Calculated properties

r2SCAN gives AgCu₂Sn [I-4m2] a basal-plane resistivity scaling figure of merit (ρ0λ) of 10.36 10⁻¹⁶ Ω m² and an out-of-plane (c-axis) ρλ product of 11.26 10⁻¹⁶ Ω m².